Compound & Space group & Theory & Result \\
\hline
F-43m GaSb(111)A on R-3m Bi2Se3(0001) & - & r2SCAN+rVV10 with HSE06 band edges & valence band offset of GaSb with respect to Bi$_2$Se$_3$ 1.11 eV; conduction band offset of GaSb with respect to Bi$_2$Se$_3$ 1.50 eV \\
intermetallic HfRuRh$_2$In$_2$ & P4/nmm & r2SCAN & cell volume per atom 16.5 Å³/atom \\
tantalum(110)/baddeleyite-type hafnium oxide (001) & - & r2SCAN+rVV10 & interlayer distance at the interface 1.43 Å \\
In0.75Al0.25As/AlAs0.375Sb0.625 on In0.75Al0.25As(001) & - & HSE06 with spin–orbit coupling & conduction band offset of AlAs$_{0.375}$Sb$_{0.625}$ with respect to In$_{0.75}$Al$_{0.25}$As 0.813 eV; valence band offset of In$_{0.75}$Al$_{0.25}$As with respect to AlAs$_{0.375}$Sb$_{0.625}$ -0.180 eV; calculated band gap E$_g$ of In$_{0.75}$Al$_{0.25}$As 0.851 eV; calculated band gap E$_g$ of AlAs$_{0.375}$Sb$_{0.625}$ 1.48 eV \\